DFT results

At the r2SCAN on HSE06 geometries level, a substitutional carbon impurity at the oxygen site (C(O)) in HfO2 (space group Pca2_1, No. 29) (charge +1, spin 1/2, on the O site with 4 Hf at a mean 2.18 Å, about C1 symmetry, nucleus: O with 4 Hf at 2.14 to 2.22 Å, 2.78 Å from the atom with the most spin) (remark: the electron may be partly the host's own) shows a quadrupole coupling eQVzz/h of ¹⁷O of -1.25 MHz and a net spin on the atom (in its Voronoi cell) of 0.019 electrons.
At the r2SCAN on HSE06 geometries level, a defect pair of a substitutional zirconium impurity at the silicon site and a vacant silicon site (Zr(Si)–Va(Si)) in α-quartz SiO2 (charge -1, spin 1/2, about C1 symmetry, nucleus: O with 2 Si at 1.61 to 1.62 Å, 2.72 Å from the atom with the most spin) shows a quadrupole coupling eQVzz/h of ¹⁷O of -5.43 MHz and a net spin on the atom (in its Voronoi cell) of 0.012 electrons.
At the PBEsol on HSE06 geometries level, a vacancy of Si in HfSiO4 (space group I41/amd) (charge -1, spin 1/2, about C1 symmetry, nucleus: O with 2 Hf at 1.95 to 1.96 Å, 2.49 Å from the atom with the most spin) (remark: the sign means little, as η is near 1) shows a quadrupole coupling eQVzz/h of ¹⁷O of -0.52 MHz.
According to r2SCAN on HSE06 geometries, a substitutional magnesium impurity at the aluminum site (Mg(Al)) in alpha-Al2O3 (space group R-3c, No. 167) (charge +1, spin 1, about C1 symmetry, nucleus: O with 4 Al at 1.87 to 2.02 Å, 2.48 Å from the atom with the most spin) has a quadrupole coupling eQVzz/h of ¹⁷O of -1.23 MHz and a net spin on the atom (in its Voronoi cell) of 0.163 electrons.